{"formula": "IrCo6", "sg": "R-3m", "xc": "SevenNet-l3i5 (machine-learned potential)", "remark": "without LO-TO splitting", "highest phonon wavenumber at q = 0 (without LO–TO splitting) [cm-1]": 273}
{"formula": "Ir2Co3Rh", "sg": "Pmm2, #25", "xc": "DFT (PBEsol)", "atomic volume [Å³/atom]": 12.2}
{"formula": "LiNbO3-type ZnSnO3", "sg": "R3c, #161", "xc": "PBEsol+D3(BJ)", "conduction-band effective mass [mₑ]": 0.19}
{"formula": "SbNiF6", "sg": "R-3", "case": "at 3 GPa", "xc": "SOGGA", "density of states within about 0.2 eV of the Fermi energy [states/eV per atom]": 0.311, "spin polarization near EF [%]": -69.91, "maximum site-projected spin moment [Bohr magnetons]": 1.470}
{"formula": "HfS2", "case": "sheet", "xc": "HSE06@PBE", "IP [eV]": 6.96}
{"formula": "C6H8Al2O4", "sg": "P-1, #2", "case": "-1% uniaxial strain along [001]", "xc": "rVV10", "largest H–ligand distance in the first coordination shell [Å]": 1.097, "average transverse strain [%]": 0.342}
{"formula": "In2Al2SbAs3", "sg": "Cmmm", "xc": "rMS-RPBEl", "reflectance R at λ = 589 nm [%]": 59.09, "optical constant n at 589 nm": 5.062, "optical constant n at 193 nm": 0.884, "extinction coefficient at 193 nm": 2.375}
{"formula": "AgCNS", "sg": "C2/c, #15", "case": "-3% uniaxial strain along [100]", "xc": "DFT (r2SCAN)", "largest S–ligand distance in the first coordination shell [Å]": 1.638, "average transverse strain [%]": 1.299}
{"formula": "Hf3VN", "sg": "C2/m, #12", "xc": "PBEsol+DMFT", "maximum long-time d-shell magnetic moment in the paramagnetic phase [Bohr magnetons]": 0.273, "max. d-shell μ_inst [Bohr magnetons]": 1.861, "quasiparticle mass renormalisation": 1.138}
{"formula": "BaBi2Ga2O7", "sg": "R32", "xc": "MACE-MPA-0 (machine-learned potential)", "formation energy from the elements [eV atom⁻¹]": -1.91}
{"formula": "SrGe2Se3", "sg": "Immm", "xc": "revTPSS", "atomic volume [Å³/atom]": 24.5}
{"formula": "Pb3CdTe4", "sg": "Amm2, #38", "xc": "r²SCAN+rVV10", "atomic volume [Å³/atom]": 33.0}